When MgMn3Se4 (#31) is calculated with r2SCAN+rVV10, the avg. Bader vol. (Mg) is 6.8 Å^3, the avg. Bader vol. (Mn) is 15.2 Å^3 and the avg. Bader vol. (Se) is 37.0 Å^3.